Simulation summary

At the DFT (r2SCAN) level, Al2Zn3PdMg3 (P-62m) shows a solar-weighted absorptance of a planar surface of 23 %, a −Re(ε)/Im(ε) at a wavelength of 532 nm of 0.94, a reflectance at 532 nm of 74 % and a T_vis (daylight, 10 nm thick film) of 15 %.

At the optB86b-vdW level, Bi2Na4Te (P4/mmm) shows an atomic volume of 29.8 Å³ per atom.

At the HSE06+D3 level, rhombohedral MoS2 shows a calculated E_gap of 1.24 eV.

According to DFT (r2SCAN), TaSrN2 (P21/m) has an atomic volume of 15.4 Å³ per atom.